Calculated properties

HSE06 run on Bi2LaLi2Na (C2/m), substitutional K on the Na site (KNa), substitution level 1/4 finished: theoretical widest gap near the Fermi level = 0.503 eV, theoretical gap between filled and empty levels = 0.503 eV
r2SCAN run on BiGaZn (F-43m), (110) surface, t_film = 4.6 Å finished: ionization energy = 4.24 eV